Formula; Space group; Method; Remark; Result
Ba3Pb2B3O9Cl; C222_1, No. 20; r²SCAN; -; formation energy per atom -2.60 eV per atom
La4Si7; C2/m, No. 12; r²SCAN; -; "La 5d partial density of states at the Fermi level per eV per La atom 0.55; La 4f partial density of states at the Fermi level per eV per La atom 0.13; Si 3p partial density of states at the Fermi level per eV per Si atom 0.21"
Nb2Fe3Ga; P63/mmc; r²SCAN; metallic, and in good metals electrons carry most of the heat; "ratio of bulk modulus to shear modulus 1.89; longitudinal elastic wave velocity (v_l) 5.76 km/s; shear wave velocity 3.21 km/s; Debye velocity 3.57 km/s; Debye temperature 442 K; theoretical minimum κ_L 1.2 W/m-K"
rubidium tetrafluoroborate; Pnma, No. 62; r2SCAN with spin–orbit coupling; -; "spin splitting of the valence band 0.00 meV; k-linear spin-splitting coefficient of the valence band 0.00 eV Å; CB spin splitting 0.00 meV; conduction-band spin-splitting coefficient α 0.00 eV Å"
Zn6Ir11B5; Pmm2, No. 25; r²SCAN; -; "Ir 5d partial density of states at the Fermi level per eV per Ir atom 0.35; Zn 3d partial density of states at the Fermi level per eV per Zn atom 0.013; B 2p partial density of states at the Fermi level per eV per B atom 0.11"
NiPdBi2; P-3m1; r²SCAN; -; compression modulus 100 GPa
SrP5; P2_1/m, No. 11; r²SCAN; -; "wavelength of the reflectance dip 660 nm; dip reflectivity R_dip 26 %"
Sc2Cu2Ge3; Cmcm; r²SCAN; -; "reflectivity at 450 nm 51 %; reflectivity at 550 nm 52 %; reflectivity at 633 nm 50 %; reflectivity at 650 nm 50 %"